DFT (LDA) gives δ′-NbN (P63/mmc) a density of states within about 0.2 eV of the Fermi level of 0.203 states/eV per atom and a mean Fermi velocity of 4.735 10⁵ m/s.
SCAN gives a slab model of the (001) surface of P1 Sn1 Sr1 (about 9 Å thick (on the ordered crystal's own axes), with In for the outermost Sn) an electron affinity of 4.61 eV.
DFT-PBE predicts that Hg3 Se2 Te1 (Imm2) has a calculated band gap of 0.00 eV.
PET-OMat-S+D3(BJ) (machine-learned potential) predicts that Al3 Ga5 S3 Se3 Te2 (P3m1) has a shear modulus (Hill average) of 18.62 GPa, a Young's modulus (Hill average) of 46.56 GPa, an elastic constant C11 of 88.55 GPa, an elastic constant C12 of 23.28 GPa, an elastic constant C13 of 12.01 GPa and an elastic constant C33 of 36.83 GPa.
PBE+D3(BJ) predicts that P substituting for Te (site 5 of 5) in Sb4Te5Se (Pm) (10% P) has a lattice constant a of 7.259 Å, a lattice constant b of 4.142 Å, a lattice constant c of 10.07 Å, a mean distance from the doped site to its 6 nearest neighbours of 2.943 Å and a change in volume per atom of -3.808 %.
DFT-PBEsol predicts that a neutral S vacancy in a sheet of ZrS2 (36-atom cell) (remark: doubtful) has a net spin moment of the cell of 0.379 μB and a largest spin moment on one atom of 0.029 μB.
PET-OMAD-S (machine-learned potential) gives Sn_{Pb} in Pb2 Pd1 (I4/mcm) (1 in 16) a substitution energy of -0.32 eV.
LAK gives Sb_{Si} (site 2 of 2) in silica (P21) (1 in 12) a calculated widest gap near the Fermi level of 2.675 eV and a calculated gap between filled and empty levels of 1.550 eV. Experimentally, undoped SiO2 (phase not stated) has a band gap of 9.0 eV (indirect).